| Compound | Theory | Interface distance d_int [angstrom] |
|---|---|---|
| Ni(001) bonded to Sr-terminated SrHfO3(010) | r2SCAN+rVV10 | 2.28 |
| Sc(0001) bonded to KBr(001) | r2SCAN+rVV10 | 2.39 |
| Rh(001) bonded to CaMoO4(001) | r2SCAN+rVV10 | 1.70 |
| Rh(001) bonded to Hf-terminated SrHfO3(101) | r2SCAN+rVV10 | 2.03 |
| Ag(001) on Sr-ended SrSnO3(010) (orthorhombic perovskite structure) | r2SCAN+rVV10 | 2.65 |
| Na(110) bonded to tetragonal zirconia-structured ZrO2(101) | r2SCAN+rVV10 | 1.96 |
| Ir(111) on InTaO4(010) (wolframite structure) | r2SCAN+rVV10 | 2.01 |
| TiAl(101) bonded to LaAlO3(10−10) | r2SCAN+rVV10 | 1.34 |
| CuPd(110) bonded to β-gallia-structured Ga2O3(010) | r2SCAN+rVV10 | 2.00 |
| W(110) on LaAlO3(11−20) (rhombohedral perovskite structure) | r2SCAN+rVV10 | 2.16 |
| Bi(0001) bonded to ZrC(110) | r2SCAN+rVV10 | 1.83 |
| Ni(111) bonded to polar orthorhombic hafnia-structured ZrO2(100) | r2SCAN+rVV10 | 1.57 |
| Bi(0001) bonded to Sc2Si2O7(110) | r2SCAN+rVV10 | 2.92 |
| Ir(001) on GeO2(0001) (quartz structure) | r2SCAN+rVV10 | 3.00 |
| NiAl(110) bonded to CaO(001) | r2SCAN+rVV10 | 2.48 |
| Ag(111) bonded to YOF(0001) | r2SCAN+rVV10 | 2.70 |
| Ir(001) bonded to LaScO3(100) | r2SCAN+rVV10 | 1.58 |
| Cu(001) bonded to Cu2O(111) | r2SCAN+rVV10 | 1.75 |
| Cu(111) bonded to YF3(001) | r2SCAN+rVV10 | 1.99 |
| NiAl(110) bonded to BaO-terminated BaZrO3(001) | r2SCAN+rVV10 | 2.72 |
| Bi(0001) bonded to LaPO4(001) | r2SCAN+rVV10 | 2.42 |
| Rh(111) bonded to Li2O(111) | r2SCAN+rVV10 | 2.43 |
| Sn(100) on Nb2O5(110) (B-type pentoxide structure) | r2SCAN+rVV10 | 2.35 |
| TiN(001) bonded to Hf-terminated SrHfO3(010) | r2SCAN+rVV10 | 2.12 |
| Tl(0001) bonded to LiNbO3(11−20) | r2SCAN+rVV10 | 2.50 |
| Ni(001) on ThO2(111) (fluorite structure) | r2SCAN+rVV10 | 1.76 |
| V(110) bonded to SrHfO3(001) | r2SCAN+rVV10 | 1.39 |
| Fe(110) bonded to β-gallia-structured Ga2O3(010) | r2SCAN+rVV10 | 1.46 |
| V(110) on Zr-ended CaZrO3(010) (orthorhombic perovskite structure) | r2SCAN+rVV10 | 1.43 |
| Rh(111) bonded to ScPO4(100) | r2SCAN+rVV10 | 2.05 |
| Pd(001) bonded to La2SiO5(−101) | r2SCAN+rVV10 | 1.70 |
| In(101) bonded to NaCl(001) | r2SCAN+rVV10 | 3.61 |